Calculated properties

Formula, Case, Method, Remark, Electron-impact TICS at 10 eV [Å²], Electron-impact TICS at 12 eV [Å²], Electron-impact TICS at 15 eV [Å²], Electron-impact TICS at 20 eV [Å²], Electron-impact TICS at 30 eV [Å²], Electron-impact TICS at 50 eV [Å²]
gaseous AlCl(NiPr2), name: chloro(diisopropylamido)aluminium, binary-encounter-Bethe (BEB) theory on G0W0 levels//ωB97X-D3(BJ), not checked against measurements, 0.523, 1.27, 4.16, 10.4, 19.0, 25.6
gaseous PdCl2(tmeda), name: dichloro(tetramethylethylenediamine)palladium, binary-encounter-Bethe (BEB) theory on Hartree-Fock orbitals with an ωB97M-V threshold, not checked against measurements; its ionization threshold is unsure, 0.356, 1.77, 4.53, 10.7, 20.3, 28.8
gaseous SiH2(nBu), name: butyldihydridosilicon, binary-encounter-Bethe (BEB) theory on G0W0 levels//ωB97X-D3(BJ), not checked against measurements, 0.308, 0.729, 2.58, 6.45, 11.8, 15.8
gaseous TeCl(NEt2), name: chloro(diethylamido)tellurium, binary-encounter-Bethe (BEB) theory on Hartree-Fock orbitals with an ωB97M-V threshold, not checked against measurements, 0.593, 1.42, 3.51, 8.07, 14.5, 19.7